Formula  Space group  System  Functional  Ionization potential (IP) [eV]  observed
wurtzite ZnTe  P63mc  (11-20) surface, 10.7 Å film  HSE06@PBE  5.74  ZnTe (cubic): ionisation energy 5.76 eV (298 K, photoelectric threshold)